Computed values

rhombohedral PtNi$_{3}$Ca$_{2}$ [#166] by r2SCAN meta-GGA → second-order elastic constant C$_{11}$ 178 GPa, second-order elastic constant C$_{12}$ 75.4 GPa, second-order elastic constant C$_{13}$ 79.7 GPa, second-order elastic constant C$_{33}$ 189 GPa, second-order elastic constant C$_{44}$ 51.0 GPa, second-order elastic constant C$_{14}$ 10.2 GPa